Calculated properties

crystal  symmetry  functional  absorption cross section per unit volume of a small sphere in water from 400 to 700 nm [μm²/μm³]  absorption cross section per unit volume of a small sphere in water from 700 to 1350 nm [μm²/μm³]
Pd2CuZn  Fm-3m, cubic  r²SCAN  21  5.1
Rh3In2Sn2  R-3m, rhombohedral  r²SCAN  18  5.0
MoNiSi  Pnma, orthorhombic  r²SCAN  13  4.6
YbCu4Cd  F-43m, cubic  r²SCAN  22  6.3
Y2Ru3PtSi4  P-4m2, tetragonal  r²SCAN  19  6.5
ScPd4Cu  C2/m, monoclinic  r²SCAN  14  5.2
LaNiIr2Al4  R-3m, rhombohedral  r²SCAN  21  5.6
Rb3Y2ThS6  C2/m, monoclinic  r2SCAN+rVV10  1.4  5.3
Ba2Pd5As4  Fmmm, orthorhombic  r²SCAN  21  8.9
TmAlB4  Pbam, orthorhombic  r²SCAN  17  6.3
Y3Co2Pd  P4/mmm, tetragonal  r²SCAN  17  6.6
SrIrAl6  P4/mmm, tetragonal  r²SCAN  19  6.0
Sr2Pt4SbAs3  P-4m2, tetragonal  r²SCAN  24  6.8
ScMg3Zn4  I4/mmm, tetragonal  r²SCAN  14  3.1
Sr2Ru2Ge2N  C2/m, monoclinic  r²SCAN  16  7.4
CaAg4Al4  I4/m, tetragonal  r²SCAN  13  3.6
La4GaSnO  Cmcm  r²SCAN  20  6.4
Th3AgC  Cmcm  r²SCAN  18  3.8
Sr8Au3In4N5  Immm, orthorhombic  r²SCAN  17  4.0
EuZn2Si2  I4/mmm, tetragonal  r²SCAN  11  5.5
ScTi5N4  C2/m  r²SCAN  18  5.5
Ir2FeAl  P4/mmm  r²SCAN  9.5  5.2
SrBi  P4/mmm, tetragonal  r2SCAN+rVV10  25  5.3
Sc2VCo3  R-3m, rhombohedral  r²SCAN  11  4.2
Ba2Mg4In3Sn  P-4m2, tetragonal  r²SCAN  17  8.4
CaInGa3  Pmn21  r²SCAN  10  3.0
Sr2Ir3CuGe4  P-4m2, tetragonal  r²SCAN  27  4.6
YbGa2  P6/mmm, hexagonal  r²SCAN  19  7.2
Sc2Au4Al3  Cmce  r²SCAN  18  5.1
LaAu2InSn  P4/nmm, tetragonal  r²SCAN  17  6.9
MgRh2Pt  Imma, orthorhombic  r²SCAN  15  2.4
ZrPd2Si2  Cmc21, orthorhombic  r²SCAN  16  5.5